Simulation summary

- interstitial N at the coincidence interface of Al3Sc(111) with N-terminated WC-type TaN(0001), most stable interstitial site, one solute atom per 0.87 nm², matched at 1:4 surface cells, rotated by 0°, TaN strained by -1.6% and -1.6%: r2SCAN meta-GGA (remark: not checked against measurements; an idealized interface, with no sites tried inside the TaN) ΔE_seg (bulk interstitial reference in Al3Sc, negative = segregation favored) -0.34 eV
- interstitial O at the Σ3 (112)[1-10] symmetric tilt grain boundary in L12 Al3Sc, one solute atom per 1.64 nm²: r2SCAN meta-GGA (remark: not checked against measurements) segregation energy at the most stable site, relative to an interstitial site in bulk Al3Sc (negative = favourable) -1.22 eV
- C_i at the Al3Sc(111)/Ru(0001) CSL interface, 1 solute per 0.87 nm², 3:13 surface unit cell match, twist angle 16.1°, Ru strain 2.7% and 2.7%: r2SCAN meta-GGA (remark: not checked against measurements; an idealized interface, with no sites tried inside the Ru) segregation energy at the most stable site, relative to an interstitial site in bulk Al3Sc (negative = favourable) -0.53 eV
- O interstitial at the coincidence-lattice interface between Al3Sc(111) and Ti-terminated TiN(111), solute coverage 1 atom per 0.87 nm², 1:4 coincidence cell, 0° rotation, TiN strained -3.4% and -3.4%: RPBE (remark: not checked against measurements; an idealized interface, with no sites tried inside the TiN) segregation energy at the most stable site, relative to an interstitial site in bulk Al3Sc (negative = favourable) -0.37 eV